{"compound": "Hf6BiSb", "space_group": "P-6m2", "method": "DFT (LDA)", "remark": "doubtful: the average over energy may be far from the value at the Fermi level itself, and can even change the other way", "electronic density of states near the Fermi level (within about 0.2 eV) [states/eV per atom]": 1.218}
{"compound": "hcp Fe", "space_group": "P63/mmc, no. 194", "system": "+3% strain applied along the [11-20] axis", "method": "PET-OMAD-S (machine-learned potential)", "lowest Γ-point phonon frequency excluding acoustic modes (imaginary reported as negative) [cm^-1]": 249.4}
{"compound": "cotunnite (PbCl2)", "system": "(010) biaxial strain, ε∥ = +3.6%, ε⊥ = 0", "method": "PET-OMat-S (machine-learned potential)", "energy difference ΔE with respect to the unstrained lattice [meV atom⁻¹]": 5.307, "mean biaxial stress (tension positive) [GPa]": 0.708}
{"compound": "1T-HfSe2", "space_group": "P-3m1", "system": "+1.5% biaxial strain in the (0001) plane", "method": "r2SCAN+rVV10", "conduction-band effective mass [mₑ]": 0.55}